compound, symmetry, functional, result
Ag2SnTe2, C2/c, r²SCAN+rVV10, distance to the next valence band 0.24 eV
Ca3YZr2N6, C2/m, DFT-r2SCAN, states at the Fermi level per eV per atom of its element (Ca 3d) 0.14; states at the Fermi level per eV per atom of its element (Y 4d) 0.095; states at the Fermi level per eV per atom of its element (Zr 4d) 0.061; states at the Fermi level per eV per atom of its element (N 2p) 0.89
Ba2Ni3F10, C2/m, r²SCAN+U, mean Bader charge (Ba) 1.75 e; mean Bader charge (Ni) 1.48 e; mean Bader charge (F) -0.79 e
CsPbF5, Imma, DFT-r2SCAN, calculated least direct gap 3.74 eV; calculated band gap with spin-orbit coupling 3.76 eV